DFT results

Zr3CBi (Cmcm) / r2SCAN / bare intraband plasma frequency ħω_p 3.16 eV / smallest eigenvalue of the unscreened plasma frequency tensor 2.54 eV / lowest plasmon excitation energy 17.60 eV / solar absorptance αs (opaque) 49 % / luminous transmittance T_lum for a 10 nm thin film 33 % / energy width ΔE of the hyperbolic window 0.00 eV
Sc4Ca2As3O2 (I4/mmm) / r2SCAN / bare intraband plasma frequency ħω_p 2.61 eV / smallest eigenvalue of the unscreened plasma frequency tensor 0.81 eV / lowest plasmon excitation energy 9.21 eV / solar absorptance αs (opaque) 67 % / luminous transmittance T_lum for a 10 nm thin film 69 % / energy width ΔE of the hyperbolic window 0.12 eV
Ti2PdPt (P4/mmm) / r2SCAN / bare intraband plasma frequency ħω_p 5.14 eV / smallest eigenvalue of the unscreened plasma frequency tensor 4.78 eV / lowest plasmon excitation energy 11.74 eV / −ε1/ε2 at 633 nm 0.39 / solar absorptance αs (opaque) 38 % / luminous transmittance T_lum for a 10 nm thin film 27 %
InPtEr (P-62m) / r2SCAN / bare intraband plasma frequency ħω_p 4.03 eV / smallest eigenvalue of the unscreened plasma frequency tensor 3.23 eV / lowest plasmon excitation energy 14.29 eV / solar absorptance αs (opaque) 45 % / luminous transmittance T_lum for a 10 nm thin film 25 % / energy width ΔE of the hyperbolic window 0.00 eV
CrMo5W4 (P4/mmm) / r2SCAN / bare intraband plasma frequency ħω_p 6.90 eV / smallest eigenvalue of the unscreened plasma frequency tensor 6.72 eV / lowest plasmon excitation energy 15.65 eV / solar absorptance αs (opaque) 36 % / luminous transmittance T_lum for a 10 nm thin film 15 % / energy width ΔE of the hyperbolic window 0.00 eV
LaCuZn (C2/m) / r2SCAN / bare intraband plasma frequency ħω_p 3.61 eV / smallest eigenvalue of the unscreened plasma frequency tensor 3.19 eV / lowest plasmon excitation energy 12.39 eV / −ε1/ε2 at 633 nm 0.45 / solar absorptance αs (opaque) 36 % / luminous transmittance T_lum for a 10 nm thin film 26 %
SmNi4Si (Cmmm) / r2SCAN / bare intraband plasma frequency ħω_p 4.33 eV / smallest eigenvalue of the unscreened plasma frequency tensor 3.75 eV / lowest plasmon excitation energy 16.20 eV / −ε1/ε2 at 633 nm 0.46 / solar absorptance αs (opaque) 34 % / luminous transmittance T_lum for a 10 nm thin film 28 %
Ru5NbHf4 (P4/mmm) / r2SCAN / bare intraband plasma frequency ħω_p 3.72 eV / smallest eigenvalue of the unscreened plasma frequency tensor 2.91 eV / lowest plasmon excitation energy 15.49 eV / solar absorptance αs (opaque) 45 % / luminous transmittance T_lum for a 10 nm thin film 19 % / energy width ΔE of the hyperbolic window 0.00 eV